formula & case & method & remark & Voronoi spin population of the atom [electrons] & PAW-sphere s spin population of the atom [electrons] & p-orbital spin population in the atom's PAW sphere [electrons] & d contribution to the site's PAW-sphere spin magnetisation [electrons] \\
\hline
monoclinic hafnium oxide & Sc substitutional on Hf, charge +1, spin 1, about C1 symmetry, nucleus: Sc with 7 O at 2.11 to 2.21 Å, part of the defect, 2.16 Å from the atom with the most spin & HSE06 & a lower, rearranged state exists & -0.016 & -0.002 & -0.003 & -0.017 \\